{"formula": "Co2Ti3Nb(PO4)6", "sg": "R3, No. 146", "xc": "r²SCAN+U", "occupation n_3d per Co atom": 7.4, "Co 3d-band center vs. VBM (occupied states) [eV]": -3.10, "occupation n_3d per Ti atom": 2.0, "Ti 3d-band center vs. VBM (occupied states) [eV]": -4.74, "occupation n_4d per Nb atom": 2.7, "Nb 4d-band center vs. VBM (occupied states) [eV]": -6.80}
{"formula": "LaYAl2", "sg": "Fm-3m, No. 225", "xc": "DFT (r2SCAN)", "occupation n_3p per Al atom": 2.0, "band center ε_3p − EF of occupied Al states [eV]": -1.85}
{"formula": "Co8Ge2B3", "sg": "Pmmn, No. 59", "xc": "DFT (r2SCAN)", "occupation n_3d per Co atom": 7.8, "band center ε_3d − EF of occupied Co states [eV]": -2.49, "occupation n_4s per Ge atom": 1.4, "band center ε_4s − EF of occupied Ge states [eV]": -9.99, "occupation n_4p per Ge atom": 3.1, "band center ε_4p − EF of occupied Ge states [eV]": -4.75}
{"formula": "Na2Mg(SO4)2·4H2O", "sg": "P21/c, No. 14", "xc": "DFT (r2SCAN)", "occupation n_1s per H atom": 0.4, "H 1s-band center vs. VBM (occupied states) [eV]": -6.76, "occupation n_3p per S atom": 1.2, "S 3p-band center vs. VBM (occupied states) [eV]": -5.66, "occupation n_2p per O atom": 5.0, "O 2p-band center vs. VBM (occupied states) [eV]": -2.88}
{"formula": "BaI2·2H2O", "sg": "C2/c, No. 15", "xc": "DFT (r2SCAN)", "occupation n_5p per Ba atom": 6.0, "Ba 5p-band center vs. VBM (occupied states) [eV]": -12.13, "occupation n_2p per O atom": 5.0, "O 2p-band center vs. VBM (occupied states) [eV]": -5.46, "occupation n_1s per H atom": 0.4, "H 1s-band center vs. VBM (occupied states) [eV]": -8.09}
{"formula": "La2MnPt3Ge4", "sg": "P-4m2, No. 115", "xc": "DFT (r2SCAN)", "occupation n_5d per La atom": 2.2, "band center ε_5d − EF of occupied La states [eV]": -2.73, "occupation n_4f per La atom": 0.2, "band center ε_4f − EF of occupied La states [eV]": -1.92, "occupation n_3d per Mn atom": 5.5, "band center ε_3d − EF of occupied Mn states [eV]": -3.20}
{"formula": "NiTa2O6", "sg": "Pbcn, No. 60", "xc": "r²SCAN+U", "occupation n_3d per Ni atom": 8.2, "Ni 3d-band center vs. VBM (occupied states) [eV]": -2.21, "occupation n_5d per Ta atom": 2.3, "Ta 5d-band center vs. VBM (occupied states) [eV]": -4.01, "occupation n_2p per O atom": 4.9, "O 2p-band center vs. VBM (occupied states) [eV]": -2.85}
{"formula": "Cs5AgBi2", "sg": "R-3m, No. 166", "xc": "r²SCAN+rVV10", "occupation n_6p per Bi atom": 4.6, "Bi 6p-band center vs. VBM (occupied states) [eV]": -0.70}